DFT results

According to LDA, AgBiO₂ (C2/m, No. 12) (-1.2% uniaxial strain along [001]) has a computed bandgap of 0.74 eV.